In at the coincidence interface of Rh(111) with β-Si3N4(0001), one solute atom per 1.56 nm², matched at 25:3 surface cells, rotated by 30°, Si3N4 strained by 2% and 2% / RPBE (remark: the same calculation in r2SCAN missed its lab check; an idealized interface, with no sites tried inside the Si3N4; the fracture surfaces are metastable) / Rice-Wang change in work of separation per solute atom, solute on the Rh fracture surface (negative if embrittling): -0.57 eV
Mn in place of Mo at the coincidence heterointerface of tetragonal MoSi2(110) and Si-terminated zinc-blende (3C) SiC(111), 1 solute per 0.71 nm², 4:9 surface unit cell match, twist angle 0.1°, SiC strain -2% and -2.3% / r2SCAN (remark: this method missed its lab check; an idealized interface, with no sites tried inside the SiC; includes a transfer of charge that parted faces wouldn't have) / Δ(2γ_int) per solute atom in the Rice-Wang model, solute on the SiC fracture surface (negative = embrittling): 1.40 eV / ΔW_sep (solute on the SiC fracture surface): 0.32 J/m2
Pd at the coincidence interface of Ir(111) with O-terminated α-quartz SiO2(0001), one solute atom per 0.83 nm², matched at 13:4 surface cells, rotated by 13.9°, SiO2 strained by -0.4% and -0.4% / RPBE (remark: the same calculation in r2SCAN missed its lab check; an idealized interface, with no sites tried inside the SiO2; the partner has distorted; the fracture surfaces are metastable; the bare oxygen-rich face may have a lower form) / Rice-Wang change in work of separation per solute atom, solute on the Ir fracture surface (negative if embrittling): 0.33 eV
W substituting for Ru at the RuAl(110)/Ti-terminated TiN(111) coincidence interface, 1 solute per 1.64 nm², 13:21 surface unit cell match, twist angle 11.3°, TiN strain 1.7% and -1.2% / PBEsol (remark: the same calculation in r2SCAN missed its lab check; an idealized interface, with no sites tried inside the TiN; the conductor would break within itself first) / Δ(2γ_int) per solute atom in the Rice-Wang model, solute on the RuAl fracture surface (negative = embrittling): -1.03 eV
Mg substituting for Ru at the coincidence interface of RuAl(110) with O-terminated α-quartz SiO2(0001), one solute atom per 1.26 nm², matched at 10:6 surface cells, rotated by 0°, SiO2 strained by 1.1% and -1% / RPBE (remark: the same calculation in r2SCAN missed its lab check; an idealized interface, with no sites tried inside the SiO2; the partner has distorted; the host has moments that may be an artifact; the interface was relaxed in a higher electronic state; the conductor would break within itself first; the fracture surfaces are metastable; the bare oxygen-rich face may have a lower form) / Δ(2γ_int) per solute atom in the Rice-Wang model, solute on the RuAl fracture surface (negative = embrittling): 1.65 eV
Cl substituting for N at the (10-12) twin boundary in WC-type TaN, one solute atom per 0.69 nm² / RPBE (remark: not checked against measurements) / change in ideal work of separation per segregant atom, Rice-Wang thermodynamic model, segregant at its most favourable site on either fracture surface (negative if embrittling): -4.20 eV
W substituting for Ru at the coincidence interface of RuAl(110) with Ta-terminated WC-type TaN(0001), 1 solute per 1.51 nm², 6:10 surface unit cell match, twist angle 24.7°, TaN strain 1.6% and -0.5% / r2SCAN (remark: this method missed its lab check; an idealized interface, with no sites tried inside the TaN; the host has moments that may be an artifact; the conductor would break within itself first) / Δ(2γ_int) per solute atom in the Rice-Wang model, solute on the RuAl fracture surface (negative = embrittling): -1.01 eV / ΔW_sep (solute on the RuAl fracture surface): -0.11 J/m2
Zr substituting for Cu at the (211) twin boundary in θ-CuAl2, one solute atom per 0.74 nm² / r2SCAN (remark: not checked against measurements; a lower, rearranged form isn't counted; may depend strongly on the coverage) / change in ideal work of separation per segregant atom, Rice-Wang thermodynamic model, segregant at its most favourable site on either fracture surface (negative if embrittling): -0.61 eV / work of separation with solute minus that without, per area (solute at the most stable site of either fracture surface): -0.13 J/m2 / segregation energy at the free surface for the solute in its preferred site on either fracture surface, zero at a substitutional site in bulk CuAl2 (negative = segregates): -1.84 eV
titanium substituted for nickel at the coincidence-site-lattice (CSL) interface of NiAl(110) and Ru(0001), solute coverage 1 atom per 0.93 nm², 8:15 coincidence cell, 30° rotation, Ru strained -0.2% and -2.2% / PBEsol (remark: the same calculation in r2SCAN missed its lab check; an idealized interface, with no sites tried inside the Ru; the conductor would break within itself first) / Δ(2γ_int) per solute atom in the Rice-Wang model, solute on the NiAl fracture surface (negative = embrittling): 1.00 eV
Ar at the symmetric Σ7 [-111] tilt grain boundary on the (321) plane in bcc Mo, one solute per 0.93 nm² of boundary area / PBEsol (remark: only its sign in r2SCAN was checked against measurements) / change in ideal work of separation per segregant atom, Rice-Wang thermodynamic model, segregant remaining at its as-fractured site (negative if embrittling): -4.44 eV
Si at a Hf site in the (011) twin boundary of the monoclinic HfO2 polymorph, charge state 0, single solute atom in a 1.13 nm² boundary cell / r2SCAN (remark: not checked against measurements; the cut leaves faces that lie above the crystal's plain ones) / change in ideal work of separation per segregant atom, Rice-Wang thermodynamic model, segregant at its most favourable site on either fracture surface (negative if embrittling): -0.33 eV / work of separation with solute minus that without, per area (solute at the most stable site of either fracture surface): -0.05 J/m2 / segregation energy at the free surface for the solute in its preferred site on either fracture surface, zero at a substitutional site in bulk HfO2 (negative = segregates): -2.33 eV
Cu replacing Si at the coincidence heterointerface of the tetragonal polymorph of MoSi2, (110) face, and the N-terminated (111) face of TiN, 1 solute per 0.71 nm², 4:9 surface unit cell match, twist angle 0.1°, TiN strain 0.9% and 0.6% / r2SCAN (remark: this method missed its lab check; an idealized interface, with no sites tried inside the TiN; the fracture surfaces are metastable) / Δ(2γ_int) per solute atom in the Rice-Wang model, solute on the TiN fracture surface (negative = embrittling): -0.29 eV / ΔW_sep (solute on the TiN fracture surface): -0.07 J/m2
Co substituting for Si at the Σ5 (210)[001] symmetric tilt grain boundary in fluorite NiSi2, one solute atom per 1.30 nm² / RPBE (remark: not checked against measurements; the fracture surfaces are metastable; the cut leaves faces that lie above the crystal's plain ones) / change in ideal work of separation per segregant atom, Rice-Wang thermodynamic model, segregant remaining at its as-fractured site (negative if embrittling): 0.83 eV
Co substituting for W at the (114)[1-10] symmetric tilt grain boundary in C11b WSi2, one solute atom per 0.82 nm² / PBEsol (remark: not checked against measurements) / change in ideal work of separation per segregant atom, Rice-Wang thermodynamic model, segregant at its most favourable site on either fracture surface (negative if embrittling): -0.40 eV
Sn at the symmetric [1-100] tilt grain boundary with (11-23) boundary plane in hcp Ru, one solute per 0.83 nm² of boundary area / RPBE (remark: only its sign in r2SCAN was checked against measurements) / change in ideal work of separation per segregant atom, Rice-Wang thermodynamic model, segregant at its most favourable site on either fracture surface (negative if embrittling): -1.64 eV
grain-boundary Si in fcc Cu, S11 (332)[1-10] symmetric tilt boundary, one solute per 1.20 nm² of boundary area / PBEsol (remark: only its sign in r2SCAN was checked against measurements) / change in ideal work of separation per segregant atom, Rice-Wang thermodynamic model, segregant at its most favourable site on either fracture surface (negative if embrittling): -0.19 eV